Simulation summary

Within PET-OMAD-S (machine-learned potential), ordered Sn0.25Si0.75C in Cm, no. 8 is found to have a formation energy from the elements of 0.72 eV atom⁻¹.
Within LAK, Pd4AuAgSn4 in Pm, no. 6 (applied [100]–[010] shear of +3%) is found to have a mean density of states in a window of roughly ±0.2 eV centred on EF of 0.302 states/eV per atom.
Within r2SCAN, LiCdVO4 in P4_322, no. 95 is found to have a highest spin moment of any atom of 0.000 Bohr magnetons.
Ti2PtPdSi2 in Pmn2_1, no. 31 ((100)-plane biaxial strain: +3%) was studied in r2SCAN, where its calculated band gap equals 0.00 eV.